Computed values

With DFT-LDA, we obtain for NbOF2 (P4/mmm) a bulk modulus K of 155 GPa.
Calculations on VRu8 (I4/mmm, No. 139) with PET-OMat-S (machine-learned potential) yield a bulk modulus K of 278 GPa.
Calculations on Mn3FeNi12 (Im-3m, No. 229) with MACE-MPA-0 (machine-learned potential) yield a bulk modulus K of 197 GPa.
Calculations on Cu2SiTe3 (Cm, No. 8) (ordered, space group Cm) with PET-MAD-S 1.6 (machine-learned potential) yield a bulk modulus K of 55 GPa.
With SevenNet-0 (machine-learned potential), we obtain for Mn3Co4Pt (P-4m2, No. 115) a bulk modulus K of 123 GPa.
Calculations on MgMn2SiO6 (R3, No. 146) with MACE-MPA-0 (machine-learned potential) (remark: not the ground state) yield a bulk modulus K of 161 GPa.
With DFT-LDA, we obtain for Mg2Sc2Au (I4/mmm, No. 139) a bulk modulus K of 70 GPa.
Calculations on CuNi2Se4 (C2/m, No. 12) with MACE-MPA-0 (machine-learned potential) yield a bulk modulus K of 69 GPa.
With GGA-PBEsol, we obtain for K4ThO4 (C2/m, No. 12) a bulk modulus K of 30 GPa.
With GGA-PBEsol, we obtain for Mg2Cd2ZnSe5 (Imm2, No. 44) a bulk modulus K of 53 GPa.
With MACE-MPA-0 (machine-learned potential), we obtain for LiGeNO (Pmmn, No. 59) a bulk modulus K of 127 GPa.
With HSE, we obtain for Ca3CdO (Pm-3m, No. 221) a bulk modulus K of 48 GPa.